DFT results

Compound & Symmetry & Case & Theory & Remark & Result & experiment \\
\hline
alpha-Pt$_2$Si & - & - & PBEsol & - & lattice constant a 3.930 Å; lattice constant c 5.943 Å; density 15.13 g/cm³; mean distance to the nearest neighbour 2.464 Å; shortest distance from Pt to its first shell of neighbours 2.464 Å; longest distance from Pt to its first shell of neighbours 2.972 Å & a = 3.93, c = 5.91 Å (tetragonal), density = 15.196 g/cm³ (α, ZrH2 type, at 34 at.% Si, X-ray density) \\
Ca$_8$MnSi$_2$O$_{14}$ & C2 & - & PBE+U & - & lattice constant a 18.05 Å; lattice constant b 5.473 Å; lattice constant c 6.933 Å; β of the conventional cell 110.4 ° & - \\
CuAl3 & Cmmm & - & PBE & - & lattice constant a 5.491 Å; lattice constant b 7.842 Å; lattice constant c 2.803 Å; density 3.975 g/cm³; mean distance to the nearest neighbour 2.746 Å & - \\
GeBiSb$_3$Te$_7$ & P3m1 & - & r²SCAN+rVV10 & - & lattice constant a 4.292 Å; lattice constant c 24.16 Å; density 6.636 g/cm³; mean distance to the nearest neighbour 3.017 Å & - \\
Sr2TiRuO6 & P4/mmm & at 1.5 GPa & r2SCAN & - & lattice constant a 3.912 Å; lattice constant c 7.847 Å; density 5.810 g/cm³; mean distance to the nearest neighbour 2.109 Å; shortest distance from O to its first shell of neighbours 1.935 Å; longest distance from O to its first shell of neighbours 1.989 Å & - \\
Pb$_2$CuHgO$_4$ (lead copper mercury oxide) & P4/mmm & - & PBE & - & lattice constant a 3.860 Å; lattice constant c 9.257 Å; density 8.938 g/cm³; mean distance to the nearest neighbour 2.130 Å & - \\
Hf$_5$N$_5$O$_2$ & C2/m & biaxially strained by -1.6% in the (001) plane & PBE & - & lattice constant a 10.24 Å; lattice constant b 3.019 Å; lattice constant c 9.221 Å; density 12.01 g/cm³; mean distance to the nearest neighbour 2.157 Å; shortest distance from Hf to its first shell of neighbours 2.119 Å & - \\
Ni$_3$GeSi$_2$ & P2$_1$/m & - & PBEsol & - & lattice constant a 5.705 Å; lattice constant b 3.147 Å; lattice constant c 7.921 Å; density 7.126 g/cm³; mean distance to the nearest neighbour 2.340 Å; β of the conventional cell 92.32 ° & - \\
RhIrO$_4$ (rhodium iridium oxide) & Cmmm & +1.6% axial strain in the [001] direction & PBEsol & - & lattice constant a 6.265 Å; lattice constant b 6.315 Å; lattice constant c 3.167 Å; density 9.518 g/cm³; mean distance to the nearest neighbour 1.944 Å; shortest distance from Rh to its first shell of neighbours 1.966 Å & - \\
ordered In$_{0.25}$Ga$_{0.75}$Te & P3m1 & biaxially strained by +2% in the (0001) plane & PBE+D3(BJ) & - & lattice constant a 4.207 Å; lattice constant c 16.70 Å; density 5.413 g/cm³; mean distance to the nearest neighbour 2.641 Å; shortest distance from Ga to its first shell of neighbours 2.457 Å; longest distance from Ga to its first shell of neighbours 2.722 Å & - \\
RbCuTiN$_2$ (rubidium copper titanium nitride) & P$\bar{4}$m2 & biaxially strained by +1.6% in the (110) plane & PBEsol & - & lattice constant a 3.589 Å; lattice constant c 6.534 Å; density 4.438 g/cm³; mean distance to the nearest neighbour 2.205 Å; shortest distance from Ti to its first shell of neighbours 2.019 Å; longest distance from Ti to its first shell of neighbours 2.019 Å & - \\
Sc2InN3 & P-3m1 & - & PBEsol & - & lattice constant a 3.216 Å; lattice constant c 7.765 Å; density 5.889 g/cm³; mean distance to the nearest neighbour 2.246 Å & - \\
Ta$_2$TiVC$_4$ (tantalum titanium vanadium carbide) & P2/m & biaxially strained by +3% in the (001) plane & PBEsol & - & lattice constant a 5.438 Å; lattice constant b 3.164 Å; lattice constant c 5.252 Å; density 9.980 g/cm³; mean distance to the nearest neighbour 2.181 Å; shortest distance from C to its first shell of neighbours 2.166 Å & - \\
ordered Sn$_{0.5}$Si$_{0.5}$C & P6$_3$mc & - & PBE & - & lattice constant a 3.342 Å; lattice constant c 11.05 Å; density 5.311 g/cm³; mean distance to the nearest neighbour 1.966 Å; shortest distance from C to its first shell of neighbours 1.868 Å; longest distance from C to its first shell of neighbours 2.216 Å & - \\
Co-Ag-Cu compound CoAg$_2$Cu & R3m & -3% axial strain in the [0001] direction & PBE & - & lattice constant a 2.778 Å; lattice constant c 26.18 Å; density 9.624 g/cm³; mean distance to the nearest neighbour 2.602 Å; shortest distance from Cu to its first shell of neighbours 2.489 Å; longest distance from Cu to its first shell of neighbours 2.778 Å & - \\
ordered Hf$_{0.5}$Zr$_{0.5}$MoC$_2$ & C2/m & biaxially strained by -1.6% in the (001) plane & PBEsol & - & lattice constant a 10.34 Å; lattice constant b 3.103 Å; lattice constant c 5.538 Å; density 9.672 g/cm³; mean distance to the nearest neighbour 2.183 Å; shortest distance from Mo to its first shell of neighbours 2.155 Å & - \\
GeSi4C & P3m1 & - & r2SCAN & - & lattice constant a 3.627 Å; lattice constant c 9.065 Å; density 3.168 g/cm³; mean distance to the nearest neighbour 2.174 Å & - \\
RbTl$_2$CrF$_6$ (rubidium thallium chromium fluoride) & Fm$\bar{3}$m & - & PBE+U & - & lattice constant a 9.201 Å & - \\
Mo2Se3Te & P3m1 & +1% uniaxial strain along [11-20] & PBE+D3(BJ) & - & lattice constant a 3.335 Å; lattice constant c 12.94 Å; density 7.371 g/cm³; mean distance to the nearest neighbour 2.560 Å; shortest distance from Se to its first shell of neighbours 2.526 Å; longest distance from Se to its first shell of neighbours 2.546 Å & - \\
Sr$_4$CuCoN$_4$ (strontium copper cobalt nitride) & C2/m & biaxially strained by +1% in the (001) plane & r2SCAN & - & lattice constant a 13.24 Å; lattice constant b 3.872 Å; lattice constant c 7.571 Å; density 4.758 g/cm³; mean distance to the nearest neighbour 2.094 Å; shortest distance from Co to its first shell of neighbours 1.671 Å & - \\
Nb-Ru-Al compound Nb$_3$Ru$_2$Al$_7$ & Fmmm & biaxially strained by -1% in the (100) plane & r2SCAN & - & lattice constant a 5.507 Å; lattice constant b 8.111 Å; lattice constant c 16.37 Å; density 6.084 g/cm³; mean distance to the nearest neighbour 2.702 Å; shortest distance from Al to its first shell of neighbours 2.708 Å & - \\
Sn2PtSe6 & P-3m1 & at 3 GPa & PBE+D3(BJ) & - & lattice constant a 3.796 Å; lattice constant c 15.88 Å; density 7.595 g/cm³; mean distance to the nearest neighbour 2.646 Å; shortest distance from Se to its first shell of neighbours 2.522 Å; longest distance from Se to its first shell of neighbours 2.709 Å & - \\
Cd$_2$SnZnO$_4$ (cadmium tin zinc oxide) & Amm2 & - & PBE+D3(BJ) & doubtful & lattice constant a 4.318 Å; lattice constant c 7.277 Å; mean distance to the nearest neighbour 2.151 Å; longest distance from O to its first shell of neighbours 2.313 Å & - \\
ordered ZnS$_{0.5}$Te$_{0.5}$ & P$\bar{4}$m2 & biaxially strained by -3% in the (001) plane & PBE & - & lattice constant a 3.998 Å; lattice constant c 5.986 Å; density 5.041 g/cm³; mean distance to the nearest neighbour 2.447 Å; shortest distance from Zn to its first shell of neighbours 2.393 Å; longest distance from Zn to its first shell of neighbours 2.610 Å & - \\
tetragonal WSi$_2$ & I4/mmm & - & PBEsol & - & lattice constant a 3.202 Å; lattice constant c 7.816 Å; density 9.944 g/cm³; mean distance to the nearest neighbour 2.594 Å; shortest distance from W to another atom 2.608 Å & a = 3.211 Å (tetragonal), density = 9.87 g/cm³ (tetragonal, theoretical density) \\
W2MoReTe8 & Pm & -0.8% uniaxial strain along [100] & PBE+D3(BJ) & - & lattice constant a 6.245 Å; lattice constant b 3.454 Å; lattice constant c 13.65 Å; density 9.455 g/cm³; mean distance to the nearest neighbour 2.718 Å; shortest distance from W to its first shell of neighbours 2.711 Å & - \\
Mo$_3$Ni$_2$P (molybdenum nickel phosphide) & Fd$\bar{3}$m & - & PBE & - & lattice constant a 10.78 Å & - \\
TaReS2Te2 & P3m1 & +1.5% biaxial strain in the (0001) plane & PBE+D3(BJ) & - & lattice constant a 3.445 Å; lattice constant c 12.44 Å; density 8.918 g/cm³; mean distance to the nearest neighbour 2.540 Å; shortest distance from Ta to its first shell of neighbours 2.473 Å; longest distance from Ta to its first shell of neighbours 2.777 Å & - \\
PtPd$_2$NiSi$_4$ (platinum palladium nickel silicide) & P4mm & biaxially strained by -1.2% in the (001) plane & PBEsol & - & lattice constant a 3.272 Å; lattice constant c 9.910 Å; density 9.063 g/cm³; mean distance to the nearest neighbour 2.410 Å; shortest distance from Pd to its first shell of neighbours 2.448 Å; longest distance from Pd to its first shell of neighbours 2.869 Å & - \\
BaO2 & Pnma & at 1.5 GPa & r2SCAN & - & lattice constant a 8.534 Å; lattice constant b 5.336 Å; lattice constant c 4.297 Å; density 5.747 g/cm³; mean distance to the nearest neighbour 1.808 Å; shortest distance from O to its first shell of neighbours 1.465 Å & BaO2 (tetragonal, I4/mmm) at ambient pressure: density = 5.43 g/cm³ \\
Sr$_6$FeIr$_2$O$_{12}$ (strontium iron iridium oxide) & C2/m & - & PBE+U & - & lattice constant a 16.80 Å; lattice constant b 5.591 Å; lattice constant c 6.948 Å; β of the conventional cell 113.8 ° & - \\
Ta-Ru-Ir-Co compound TaRuIrCo & Pmmm & +0.8% axial strain in the [100] direction & r2SCAN & - & lattice constant a 3.799 Å; lattice constant b 3.790 Å; lattice constant c 3.843 Å; density 16.00 g/cm³; mean distance to the nearest neighbour 2.683 Å; shortest distance from Ru to its first shell of neighbours 2.683 Å & - \\